MnCoCS (Pmn2$_1$, #31) was studied in MACE-MPA-0 (machine-learned potential) (remark: doubtful: it relaxed to a cell whose proportions differ from the given one's by over 8%), where its lowest Γ-point phonon frequency excluding acoustic modes (imaginary reported as negative) equals 34.53 cm⁻¹. Within DFT (r2SCAN), AgAs$_2$ (I4/mmm, #139) is found to have a density of states within about 0.2 eV of the Fermi energy of 0.316 states/eV per atom and an avg. Fermi velocity v$_F$ of 10.20 10⁵ m/s. Within DFT-PBEsol, Li2TaNbO6 (R3) (at 6 GPa) is found to have a (V − V$_0$)/V$_0$ of -4.307 %. beta-chromic phosphate (Cmcm, #63) was studied in DFT (r2SCAN) (remark: not the ground state), where its CBM effective mass equals 1.15 m_0. Pt$_3$CaO$_6$ (Cmmm, #65) was studied in MACE-MPA-0 (machine-learned potential), where its isotropic shear modulus μ (Hill approximation) equals 63.92 GPa and its E$_{VRH}$ equals 170.1 GPa. Within DFT-PBE, B1 zirconium(III) nitride (-1.5% equibiaxial strain in (001)) (remark: without LO-TO splitting) is found to have a highest phonon wavenumber at q = 0 (without LO–TO splitting) of 519 cm⁻¹. Within RPBE, NiTlCs$_2$F$_6$ (Fm$\bar{3}$m, #225) (under 10 GPa pressure) is found to have an average volume per atom of 16.5 Å^3/atom. A 2D sheet of Sn$_3$ZrS$_8$ was studied in DFT-PBEsol, where its electron affinity χ equals 5.88 eV. Within revPBE+SOC, Pt2Si3 (P63/mmc) (+1.6% biaxial strain in the (0001) plane) is found to have a density of states within about 0.2 eV of the Fermi energy of 0.313 states/eV per atom. Within PBE+U, IrNiCa$_3$O$_6$ (R$\bar{3}$c, #167) is found to have a maximum site-projected spin moment of 1.750 Bohr magnetons. Within optB88-vdW, BST 50/50 (R3m, #160) is found to have a CBM effective mass of 1.16 m_0. Within PBE+D3(BJ), WSSe (Cm, #8) (+0.8% equibiaxial strain in (100)) is found to have a lattice parameter a of 25.56 Å, a lattice parameter b of 3.242 Å, a unit-cell parameter c of 5.610 Å, a density ρ of 8.635 g/cm3, a mean nearest-neighbor separation of 2.454 Å and a min. S–1NN distance of 2.405 Å. Zn$_2$PI (P3m1, #156) was studied in PBE+D3(BJ), where its lowest Γ-point phonon frequency excluding acoustic modes (imaginary reported as negative) equals 46.58 cm⁻¹. Within DFT-PBEsol, nickel monoxide (R$\bar{3}$m, #166) (+1% equibiaxial strain in (0001)) is found to have a lattice parameter a of 2.955 Å, a unit-cell parameter c of 6.999 Å, a density ρ of 7.031 g/cm3, a mean nearest-neighbor separation of 2.067 Å, a min. Ni–1NN distance of 2.067 Å and a d$_{max}$ from Ni to its first coordination shell of 2.067 Å. Measurements on unstrained NiO (NaCl type, rhombohedrally distorted, R-3m) find a = 4.18 Å. Measurements on unstrained NiO (trigonal, R-3m) find a density of 6.79 g/cm³ (296 K, X-ray density). Ni$_2$Ti$_2$GeSi (P2$_1$/m, #11) (+0.5% equibiaxial strain in (010)) was studied in PET-OMat-S (machine-learned potential), where its ΔE vs. the undeformed cell equals 0.432 meV/atom and its mean in-plane stress σ$_∥$ (positive = tensile) equals 1.034 GPa. B2NP (Amm2) (at 2 GPa) was studied in r²SCAN+D3(BJ), where its lattice parameter a equals 6.686 Å, its lattice parameter b equals 2.822 Å, its unit-cell parameter c equals 15.02 Å, its density ρ equals 2.341 g/cm3, its mean nearest-neighbor separation equals 1.574 Å and its min. N–1NN distance equals 1.409 Å. Nb2Se5 (P2/m) was studied in DFT-PBEsol, where its calculated bandgap equals 0.00 eV. Within DFT-PBE, Sc2AlN3 (P-3m1) (-0.8% uniaxial strain along [0001]) is found to have a calculated smallest direct gap of 1.856 eV. Within DFT-PBEsol, hexagonal nickel monotelluride (-2% [0001] uniaxial strain) (remark: without LO-TO splitting) is found to have a highest phonon wavenumber at q = 0 (without LO–TO splitting) of 238 cm⁻¹. Within DFT-PBE, GaInMn$_6$C$_2$ (P4/mmm, #123) (+1.5% equibiaxial strain in (001)) is found to have a perpendicular strain ε$_⊥$ along the (001) normal of -1.163 %. HgCd$_3$S$_3$Se (P3m1, #156) was studied in DFT-PBE (remark: without LO-TO splitting), where its highest phonon wavenumber at q = 0 (without LO–TO splitting) equals 276 cm⁻¹. A 2D sheet of MoWS$_2$Te$_2$ (under an in-plane biaxial strain of +4.8%) was studied in DFT (r2SCAN), where its electron affinity χ equals 4.55 eV. Within DFT (r2SCAN), NbTiGe$_2$Si$_2$ (C2, #5) is found to have an average volume per atom of 15.1 Å^3/atom. TaPb$_2$ScS$_6$ (Fm$\bar{3}$m, #225) was studied in DFT-PBE (remark: doubtful: it includes the strain energy of another functional's geometry), where its E$_f$ equals -0.85 eV per atom.